First-principles data

Formula & System & Functional & Remark & Quadrupole coupling C_Q of ¹⁷O [MHz] \\
\hline
amorphous In-Zn oxide (In:Zn = 1:2) & O atom (bonded to 1 In and 2 Zn; to 1 In and 3 Zn without the defect; 2.70 Å from the defect) at interstitial H (charge -1; as a hydroxyl; nearest metals Zn at 2.5 Å, Zn at 2.5 Å, Zn at 2.6 Å, Zn at 2.6 Å and In at 2.7 Å) & HSE06 on r2SCAN geometries & such values missed their lab check; a learned potential made the glass; it may ionize in a larger cell; metals trap two of the electrons, and in HSE06 such forms are almost never as stable as charge +1 & 3.88 \\